{"formula": "am-InGaZnO4", "case": "Zn atom (bonded to 4 O; 3.91 Å from the defect) at an O vacancy (charge +2; the missing O was bonded to 2 Ga and 1 Zn; nearest metals Zn at 1.8 Å, Ga at 2.2 Å, Ga at 2.3 Å, Zn at 2.9 Å and Zn at 3.4 Å)", "xc": "HSE06 on r²SCAN geometries", "remark": "such values missed their lab check; a learned potential made the glass", "⁶⁷Zn quadrupole coupling constant (C_Q) [MHz]": 21.4}